DFT results

r2SCAN+rVV10 predicts that the reaction Si-H* + PCl3 → Si-PCl2* + HCl (ligand exchange on a hydrogen-ended surface) on Si(100)-(2×1), with one H on each dimer atom (1.18 nm² cell) has a length of the newly formed P–Si bond in the product of 2.30 angstrom.